Calculated properties

DD-r2SCAN gives a scandium dopant on a hafnium site (ScHf) in tetragonal HfSiO$_4$ (space group No. 141) (net magnetization 1 μB (q = 0), 0 μB (q = -1)) (remark: the same atoms are lower as another defect; from an extrapolated curve; such barriers missed their lab check, and real ones can be far lower) a classical capture barrier from the configuration-coordinate curves (hole capture at charge -1) of 0.00 eV and a Marcus capture barrier (hole capture at charge -1) of 0.01 eV.
HSE06 on r2SCAN geometries predicts that an O atom (bonded to 2 Ga and 1 Zn at 1.82 to 1.91 Å) in amorphous Ga-Zn-O with Ga:Zn = 2:1 (quenched structure 8, no defects) (remark: such values missed their lab check; a learned potential made the glass) has a quadrupole coupling C_Q of ¹⁷O of 4.65 MHz.
rev-vdW-DF2 gives the reaction Al(iPr-amd)(CH3)* → Al(iPr-amd)* + CH3* on Al-terminated Ni2Al3(10-11) (iPr-amd: N,N'-diisopropylacetamidinate) (remark: a much lower path may exist) a Al-C distance in the transition state (breaking bond) of 2.55 Å, a magnitude of the transition state's imaginary frequency (rigid slab) of 72 cm-1, a net Bader charge on the adsorbate in the transition state of -0.63 e and a zero-point correction to the forward barrier of -0.01 eV.
HSE06 hybrid DFT gives the complex formed by an indium dopant on a hafnium site and a niobium dopant on a hafnium site (InHf–NbHf) in monoclinic HfO$_2$ (space group No. 14) (ground-state configuration in each charge state) (remark: not checked against measurements) a transition level above valence band (+1/0) of 0.40 eV, a pressure coefficient of the transition level's height above the valence band (+1/0) of -3 meV/GPa and a pressure coefficient of the transition level's depth below the conduction band (+1/0) of 4 meV/GPa.
PBEsol ΔSCF on r2SCAN+rVV10 geometries gives a Ge atom (bonded to 4 H) of intact adsorbed GeH4 on clean β-Si$_3$N$_4$(0001) surface (coverage = 0.67/nm2) (remark: not checked against measurements; the surface is metastable, as it has a lower form; a 3p hole stands in for the 3d one; at best metastable, as a reacted form is lower) a core-level Ge 3d5/2 binding-energy shift (relative to Ge bonded to 4 H in gaseous GeH4) of -0.40 eV.
r2SCAN meta-GGA gives a fluorine dopant on an arsenic site (FAs) in cubic GaAs (charge 0, C2v symmetry, atom: the defect's F, with 2 Ga as neighbours) a single-atom (Einstein) wavenumber (stiffest axis, with all other atoms held) of 262 cm-1, a single-atom (Einstein) wavenumber (middle axis, with all other atoms held) of 191 cm-1, a single-atom (Einstein) wavenumber (softest axis, with all other atoms held) of 144 cm-1 and a single-atom (Einstein) wavenumber (stiffest axis, with all other atoms held, 64-site cell, one k-point) of 260 cm-1.
r2SCAN+rVV10 gives the band of the Si-O stretch of O bonded to Mo and Si (the lower in wavenumber of 2 such; one mode per cell) at the reacting site before the step O-H* + (O)2MoCl3* → (O)3MoCl2* + HCl (earlier: MoCl5 binds at O-H and loses Cl as HCl, then the grafted group loses Cl as HCl to another O-H) on amorphous SiO2 with 4.1 OH per nm² (1.5 nm² cell) (remark: not checked against measurements; one small patch, and a learned potential made the glass; noisy force constants; less sure, as it couples to atoms that were held) an infrared intensity (per cell, field normal to the surface) of 16 km/mol.
RPBE on r2SCAN geometries gives palladium diffusion by exchange with a vacancy in tetragonal molybdenum silicide (MoSi$_2$) (space group No. 139) (on the Mo sublattice, in a pair with one Mo vacancy) (remark: not checked against measurements; may not be converged with the cell's size) a solute-vacancy binding energy (positive if they attract) of 0.25 eV.
RPBE//r2SCAN+rVV10 gives the reaction NH3 → NH2* + H* (dissociative adsorption) on Cu(111) surface, no adsorbates or surface termination groups (0.88 nm² simulation cell) (remark: r2SCAN+rVV10 missed its lab check on barriers) an activation barrier (from the adsorbed state) of 1.77 eV, a transition-state energy (relative to the separated reactants) of 1.58 eV and a reverse barrier of 0.85 eV.
r2SCAN+rVV10 gives a rearranged form of hydroxylated tetragonal SrTiO3(001), SrO-ended, with OH that bridge two Sr and lattice OH, after adsorbing 6.6 HF per nm² (1.21 nm² cell) (remark: a rebuilt layer, which a real surface needn't reach) a mean Bader charge before the modification (surface O bonded to 1 H of the added atoms) of -1.32 e, a mean Bader charge after the modification (surface O bonded to 1 H of the added atoms) of -1.29 e, a mean length of the intact back bonds to Sr, Ti before the modification (surface O bonded to 1 H of the added atoms) of 2.427 Å and a mean length of the intact back bonds to Sr, Ti after the modification (surface O bonded to 1 H of the added atoms) of 2.648 Å.
rev-vdW-DF2 predicts that Al(N(CH$_3$)$_2$)Cl$_2$ on the Al/Ru-terminated RuAl(110) surface has a Al-Cl bond length within the adsorbate of 2.21 Å.
RPBE//rev-vdW-DF2 gives the step CH$_3$CH$_2$OH* + Br* → CH$_3$CH$_2$O* + HBr* on Mo(110) with a preadsorbed Br coverage of 5.3 nm⁻² (periodic surface cell of 1.12 square nanometres) (remark: the layer rearranges into a higher form than its reference, and a lower one may exist) an activation barrier from the separately adsorbed reactants of 1.47 eV, a reverse activation barrier from the separately adsorbed products of 0.31 eV and an energy of the transition state less that on the clean surface, both relative to the gas of 0.95 eV.
HSE06 on r2SCAN geometries gives a Ga atom (bonded to 4 O; 3.10 Å from the defect) at an O vacancy holding one H (charge +1; as H on metal; the missing O was bonded to 3 Ga; nearest metals Ga at 1.8 Å, Ga at 2.2 Å, Ga at 2.3 Å, Ga at 3.1 Å and Ga at 3.6 Å) in glassy Ga$_2$O$_3$ (remark: such values missed their lab check; a learned potential made the glass) a quadrupole coupling C_Q of ⁷¹Ga of -12.8 MHz.
DD-r2SCAN gives the complex formed by a lithium dopant on a zinc site and a sulfur dopant on an oxygen site (LiZn–SO) in wurtzite ZnO (space group No. 186) (ground-state configuration in each charge state) (remark: not checked against measurements) a relaxation volume (charge +1, Fermi level at the valence band top) of 10.8 Å³, a relaxation volume (charge +1, Fermi level at the conduction band bottom) of 13.3 Å³, a slope of the formation energy with tensile biaxial strain in the (001) plane (charge +1, Fermi level at the valence band top) of -147 meV/%, a slope of the formation energy with tensile strain under uniaxial stress along [100] (charge +1, Fermi level at the valence band top, minimum over orientations) of -48 meV/% and a slope of the formation energy with tensile strain under uniaxial stress along [100] (charge +1, Fermi level at the valence band top, maximum over orientations) of -36 meV/%.
DD-r2SCAN gives nitrogen interstitial migration in cubic copper oxide (Cu$_2$O) (space group No. 224) (path: the lowest for long-range travel, charge +1) (remark: a rival form or path lies close; the supercell may bias an open shell's anisotropy; not checked against measurements) a lowest principal value of the saddle's elastic dipole less the ground state's orientation average (positive if it expands the crystal) of -6.7 eV, a middle principal value of the saddle's elastic dipole less the ground state's orientation average (positive if it expands the crystal) of -4.8 eV and a highest principal value of the saddle's elastic dipole less the ground state's orientation average (positive if it expands the crystal) of 0.2 eV.
HSE06 hybrid DFT predicts that nitrogen vacancy near the interface of silicon (001) with Si$_2$N$_2$O (layer: amorphous Si$_2$N$_2$O, distance from interface 1: 4.3 Å, bonded atoms: 3 Si) (remark: one site in one model) has a net spin moment (charge state -1) of 0.00 μB and a shortest distance across the vacancy, Si-Si (charge state -1) of 2.30 Å.